PBEsol gives the (110) face of monoclinic Ga₂FeY₈ (C2/m) (d_slab = 9.5 Å) a WF of 3.23 eV.